DFT results

[LDA] BaSr4Zn in P4/mmm, (1 1 0) surface plane, 8.5-Å-thick slab: surface energy σ = 0.68 J/m^2
[MACE-MPA-0 (machine-learned potential)] Nb5Sn in Cmmm, (100) surface, 9.2 Å film: surface energy σ = 1.88 J/m^2
[PET-OMat-S (machine-learned potential)] AuCu5 in Cmmm, (1 0 0) surface plane, 5.5-Å-thick slab: surface energy σ = 1.45 J/m^2
[PBEsol] MgZnSe2 in Pna21, (100) surface, 10.6 Å film: surface energy σ = 0.41 J/m^2
[r2SCAN] MgPbSe2 in R3m, (11-20) surface plane, 6.0-Å-thick slab: surface energy σ = 0.41 J/m^2
[r2SCAN] Bi2Mg6Rh in P-62m, (10-10) surface plane, 7.0-Å-thick slab: surface energy σ = 0.48 J/m^2
[LDA] RuTaZr in I4mm, (1 1 0) surface plane, 11.3-Å-thick slab (remark: doubtful: it includes the strain energy of another functional's geometry): surface energy σ = 2.67 J/m^2
[PBEsol] AsIn3P2 in P63mc, (10-10) surface plane, 7.3-Å-thick slab: surface energy σ = 0.53 J/m^2
[PBEsol] AlLaMgPd2 in P4/nmm, (1 0 0) surface plane, 12.8-Å-thick slab: surface energy σ = 1.12 J/m^2
[HSE06] MnRbSe2 in I-4m2, (1 0 0) surface plane, 3.9-Å-thick slab (remark: doubtful: it includes the strain energy of another functional's geometry): surface energy σ = 0.34 J/m^2
[PBEsol] Mg2Te3Zn in Cc, (0 1 0) surface plane, 13.4-Å-thick slab: surface energy σ = 0.34 J/m^2
[r2SCAN] Cd4MgTe5 in R3m, (11-20) surface plane, 6.9-Å-thick slab: surface energy σ = 0.31 J/m^2
[PET-MAD-S 1.6 (machine-learned potential)] V5WRu4 in P4/mmm, (110) surface, 6.3 Å film: surface energy σ = 2.72 J/m^2
[r²SCAN+SOC] PtTe5 in P2/m, (1 0 0) surface plane, 15.3-Å-thick slab (remark: doubtful: it includes the strain energy of another functional's geometry): surface energy σ = 0.23 J/m^2
[vdW-DF-C09] InPd2SnSr in P4/nmm, (1 0 0) surface plane, 9.3-Å-thick slab (remark: doubtful: it includes the strain energy of another functional's geometry): surface energy σ = 1.07 J/m^2
[r2SCAN] Cu2GeTe4Tl2 in Fmm2, (1 1 0) surface plane, 16.5-Å-thick slab: surface energy σ = 0.17 J/m^2
[PBEsol] HNSr in Cmcm, (1 1 0) surface plane, 12.0-Å-thick slab: surface energy σ = 0.52 J/m^2
[r2SCAN] NSnY2 in P63/mmc, (10-10) surface plane, 15.1-Å-thick slab: surface energy σ = 1.50 J/m^2
[r²SCAN+rVV10] Ca5RhPd4 in P4/mmm, (110) surface, 9.9 Å film: surface energy σ = 1.04 J/m^2
[MACE-MPA-0 (machine-learned potential)] Ge2MoZr2 in P4/mbm, (1 0 1) surface plane, 9.9-Å-thick slab: surface energy σ = 1.94 J/m^2
[HSE06] Ru6Si5Ti in Cmmm, (0 1 0) surface plane, 18.7-Å-thick slab (remark: doubtful: it includes the strain energy of another functional's geometry): surface energy σ = 1.81 J/m^2
[r2SCAN] Hf5Zn in P4/mmm, (1 1 0) surface plane, 6.7-Å-thick slab: surface energy σ = 1.80 J/m^2
[optB88-vdW] BaS3Sc2 in P-3m1, (11-20) surface plane, 5.7-Å-thick slab: surface energy σ = 0.92 J/m^2
[PBEsol] Cd3SeTe4Zn2 in I-4m2, (1 0 0) surface plane, 4.4-Å-thick slab: surface energy σ = 0.25 J/m^2
[PET-OMat-S (machine-learned potential)] NiCu2 in P-3m1, (0001) surface, 18.4 Å film: surface energy σ = 1.55 J/m^2
[r²SCAN+SOC] AuCuIn in I4/mmm, (0 0 1) surface plane, 20.4-Å-thick slab (remark: doubtful: it includes the strain energy of another functional's geometry): surface energy σ = 0.79 J/m^2
[HSE06] NbTaW2 in Fm-3m, (1 1 0) surface plane, 9.1-Å-thick slab (remark: doubtful: it includes the strain energy of another functional's geometry): surface energy σ = 3.10 J/m^2
[HSE06] Co2Mo2W in I4mm, (1 1 0) surface plane, 10.9-Å-thick slab (remark: doubtful: it includes the strain energy of another functional's geometry): surface energy σ = 2.80 J/m^2
[r2SCAN] CLaO in C2/m, (0 1 0) surface plane, 5.9-Å-thick slab: surface energy σ = 0.92 J/m^2
[r²SCAN+SOC] CuGePSe in R3m, (11-20) surface, 9.6 Å film (remark: doubtful: it includes the strain energy of another functional's geometry): surface energy σ = 0.58 J/m^2
[N12-SX] magnesium selenate in I-4, (1 0 0) surface plane, 13.5-Å-thick slab (remark: doubtful: it includes the strain energy of another functional's geometry): surface energy σ = 0.43 J/m^2
[LDA] MgS3Zn2 in Imm2, (0 1 0) surface plane, 5.8-Å-thick slab (remark: doubtful: it includes the strain energy of another functional's geometry): surface energy σ = 0.74 J/m^2